Relaxed structures from a DFT study of the reaction SiHCl3* → SiHCl2* + Cl* on Si-terminated NiSi2(111) precovered with 5.2 CH2CHCH2 per nm²

They can include metastable forms and reference structures, such as a clean host or a free molecule. Learned potentials proposed many of the starting structures, and made any amorphous part.

A slab (C18H30Ni36Si72), relaxed in rev-vdW-DF2 with the first 54 atoms held:
156
Lattice="11.5344 0 0 -5.7672 9.9891 0 0 0 32.5" pbc="T T F"
Si 0 2.22 6
Si 3.845 2.22 6
Si 7.69 2.22 6
Si -1.922 5.55 6
Si 1.922 5.55 6
Si 5.767 5.55 6
Si -3.845 8.879 6
Si 0 8.879 6
Si 3.845 8.879 6
Ni 1.922 1.11 6.785
Ni 5.767 1.11 6.785
Ni 9.612 1.11 6.785
Ni 0 4.44 6.785
Ni 3.845 4.44 6.785
Ni 7.69 4.44 6.785
Ni -1.922 7.769 6.785
Ni 1.922 7.769 6.785
Ni 5.767 7.769 6.785
Si 0 0 7.57
Si 3.845 0 7.57
Si 7.69 0 7.57
Si -1.922 3.33 7.57
Si 1.922 3.33 7.57
Si 5.767 3.33 7.57
Si -3.845 6.659 7.57
Si 0 6.659 7.57
Si 3.845 6.659 7.57
Si 1.922 1.11 9.139
Si 5.767 1.11 9.139
Si 9.612 1.11 9.139
Si 0 4.44 9.139
Si 3.845 4.44 9.139
Si 7.69 4.44 9.139
Si -1.922 7.769 9.139
Si 1.922 7.769 9.139
Si 5.767 7.769 9.139
Ni 0 0 9.924
Ni 3.845 0 9.924
Ni 7.69 0 9.924
Ni -1.922 3.33 9.924
Ni 1.922 3.33 9.924
Ni 5.767 3.33 9.924
Ni -3.845 6.659 9.924
Ni 0 6.659 9.924
Ni 3.845 6.659 9.924
Si 0 2.22 10.709
Si 3.845 2.22 10.709
Si 7.69 2.22 10.709
Si -1.922 5.55 10.709
Si 1.922 5.55 10.709
Si 5.767 5.55 10.709
Si -3.845 8.879 10.709
Si 0 8.879 10.709
Si 3.845 8.879 10.709
Si 7.723 0.003 12.296
Si -1.898 3.336 12.294
Si 1.958 3.307 12.274
Si 5.798 3.33 12.298
Si -3.837 6.655 12.324
Si 0.011 6.662 12.281
Si 3.896 6.654 12.287
Si -5.707 9.965 12.303
Si -1.908 9.96 12.302
Ni 0.039 2.202 13.011
Ni 3.874 2.191 13.012
Ni 1.951 5.539 12.981
Ni -1.901 5.56 13.025
Ni 0.026 8.876 13.023
Ni 3.903 8.864 13.035
Ni 7.72 2.232 13.052
Ni 5.778 5.545 13.103
Ni -3.814 8.857 13.115
Si 9.65 1.095 13.748
Si 1.956 7.749 13.712
Si 5.789 1.105 13.805
Si 0.028 4.442 13.753
Si 3.849 4.4 13.769
Si 1.97 1.107 13.859
Si 7.73 4.457 13.854
Si -1.879 7.757 13.877
Si 5.801 7.765 13.954
Si 0.067 2.224 15.398
Si 2.032 5.528 15.36
Si 3.939 2.227 15.504
Si 7.742 2.22 15.504
Si -1.834 5.55 15.511
Si 0.076 8.849 15.482
Si 3.952 8.91 15.508
Si 5.913 5.641 15.639
Si -3.739 8.93 15.625
Ni 2.025 7.806 15.913
Ni 5.846 1.059 16.044
Ni 9.684 1.144 15.978
Ni 0.106 4.436 15.986
Ni 4.049 4.458 15.987
Ni 2 1.222 16.124
Ni 7.796 4.444 16.114
Ni -1.799 7.742 16.144
Ni 5.843 7.848 16.255
Si 2.011 9.961 16.843
Si -1.8 3.329 16.881
Si 5.888 3.293 16.925
Si 0.234 6.595 16.908
Si 3.942 0.019 16.976
Si 0.06 0.152 16.995
Si 3.634 6.532 17.009
Si -3.718 6.683 17.057
Si 1.349 3.155 17.506
H 3.57 3.887 18.4
C 2.548 4.236 18.595
C 2.535 5.786 18.557
C 1.111 6.393 18.629
C -1.291 3.132 18.721
C 7.94 0.024 18.761
C -0.001 0.884 18.785
C 0.075 2.421 18.819
C 5.753 2.892 18.819
H 3.94 8.658 18.822
H 8.305 1.052 18.944
H 4.784 2.367 18.883
H -3.157 9.353 18.861
C -2.234 9.962 18.87
H 6.522 2.129 19.003
C -3.64 6.572 18.991
H -1.219 4.16 19.123
H 1.161 7.391 19.089
H 3.238 0.985 19.198
H 7.86 5.486 19.181
H 1.169 9.958 19.211
H 0.869 0.456 19.307
H 10.648 0.522 19.327
H 9.464 2.62 19.315
H 0.48 5.761 19.284
H -2.652 6.933 19.319
H 5.776 7.03 19.376
C 3.101 9.037 19.419
H 3.074 6.133 19.458
H -0.895 8.352 19.547
H 2.314 3.916 19.632
C 6.792 7.251 19.728
H 0.516 2.693 19.798
H 5.158 4.809 19.756
C -1.255 9.357 19.806
C 5.84 3.956 19.853
C 2.98 8.612 20.682
C -4.586 8.093 20.757
C 6.685 3.924 20.89
C -0.815 9.933 20.932
H 7.38 3.091 21.03
H 3.694 7.91 21.117
H -3.596 8.353 21.141
H 4.627 0.945 21.229
H 6.089 8.556 21.246
H 2.166 8.952 21.327
H 6.718 4.731 21.623
H -0.115 9.423 21.596
